Simulation summary

* gas-phase dissociative electron attachment e⁻ + ScCl2(NHtBu) → ScCl(NHtBu) + Cl⁻: B2GP-PLYP-D3(BJ)//ωB97X-D3(BJ) (remark: not checked against measurements) minimum energy thermochemically required for the reaction at 0 K 1.92 eV
* gas-phase DEA to PH2(hmds) forming PH2⁻ + hmds, hmds: bis(trimethylsilyl)amido: B2GP-PLYP-D3(BJ)//ωB97X-D3(BJ) (remark: not checked against measurements) minimum energy thermochemically required for the reaction at 0 K 2.31 eV
* gas-phase ion-pair formation e⁻ + ZrCp(NMe2) → ZrCp⁺ + NMe2⁻ + e⁻: CCSD(T)//ωB97X-D3(BJ) (remark: not checked against measurements) minimum energy thermochemically required for the reaction at 0 K 8.93 eV
* gas-phase dissociative ionization e⁻ + YCl3(py) → YCl2(py) + Cl⁺ + 2 e⁻, py: pyridine: B2GP-PLYP-D3(BJ)//ωB97X-D3(BJ) (remark: not checked against measurements) minimum energy thermochemically required for the reaction at 0 K 18.18 eV
* the gas-phase dissociative ionization e⁻ + NbF5(thf) → NbF5 + THF⁺ + 2 e⁻, thf: tetrahydrofuran: PBE0-D3(BJ)//ωB97X-D3(BJ) (remark: not checked against measurements) minimum energy thermochemically required for the reaction at 0 K 10.13 eV
* gas-phase dissociative ionization e⁻ + CrCpF → CrCp + F⁺ + 2 e⁻: ωB97M-V//ωB97X-D3(BJ) (remark: not checked against measurements) minimum energy thermochemically required for the reaction at 0 K 23.10 eV
* gas-phase dissociative ionization e⁻ + Zr(NCO)(NMe2)3 → Zr(NCO)(NMe2)2⁺ + NMe2 + 2 e⁻: r2SCAN-D4//ωB97X-D3(BJ) (remark: not checked against measurements) minimum energy thermochemically required for the reaction at 0 K 9.48 eV
* gas-phase e⁻ + Co(CO)(NO)(C5H5N) → Co(CO)(NO) + [C5H5N]⁺ + 2 e⁻, py: pyridine: PBE0-D3(BJ)//ωB97X-D3(BJ) (remark: not checked against measurements) minimum energy thermochemically required for the reaction at 0 K 10.24 eV
* the gas-phase ion-pair formation e⁻ + Sc(NH2)(NEtMe)2 → Sc(NH2)(NEtMe)⁻ + NEtMe⁺ (rearranged) + e⁻: ωB97M-V//ωB97X-D3(BJ) (remark: not checked against measurements) minimum energy thermochemically required for the reaction at 0 K 8.32 eV
* the gas-phase dissociative ionization e⁻ + SiCl(NMe2)2 → SiCl(NMe2) + NMe2⁺ (rearranged) + 2 e⁻: B2GP-PLYP-D3(BJ)//ωB97X-D3(BJ) (remark: not checked against measurements) minimum energy thermochemically required for the reaction at 0 K 7.70 eV
* gas-phase dissociative electron attachment e⁻ + Ge(NH2)(dmamp) → Ge(NH2)⁻ + dmamp, dmamp: 1-dimethylamino-2-methyl-2-propoxo: r2SCAN-D4//ωB97X-D3(BJ) (remark: not checked against measurements) minimum energy thermochemically required for the reaction at 0 K 3.44 eV
* gas-phase dissociative ionization e⁻ + VEt3(OH) → VEt3⁺ (rearranged) + OH + 2 e⁻: PBE0-D3(BJ)//ωB97X-D3(BJ) (remark: not checked against measurements) minimum energy thermochemically required for the reaction at 0 K 10.46 eV
* electron-induced fragmentation of MoCl5(hmds) vapor into MoCl5 + hmds⁺ (rearranged) + 2 e⁻, hmds: bis(trimethylsilyl)amido: PBE0-D3(BJ)//ωB97X-D3(BJ) (remark: not checked against measurements) minimum energy thermochemically required for the reaction at 0 K 7.01 eV
* the gas-phase dissociative electron attachment e⁻ + AlMe2(hmds) → AlMe(hmds) + CH3⁻, hmds: bis(trimethylsilyl)amido: r2SCAN-D4//ωB97X-D3(BJ) (remark: not checked against measurements) minimum energy thermochemically required for the reaction at 0 K 3.44 eV
* the gas-phase dissociative ionization e⁻ + PMe2(OiPr) → PMe2 + OiPr⁺ (rearranged) + 2 e⁻: B2GP-PLYP-D3(BJ)//ωB97X-D3(BJ) (remark: not checked against measurements) minimum energy thermochemically required for the reaction at 0 K 9.25 eV
* gas-phase dissociative electron attachment e⁻ + W(CO)4(thf) → W(CO)3(thf)⁻ + CO, thf: tetrahydrofuran: PBE0-D3(BJ)//ωB97X-D3(BJ) (remark: not checked against measurements) minimum energy thermochemically required for the reaction at 0 K 1.11 eV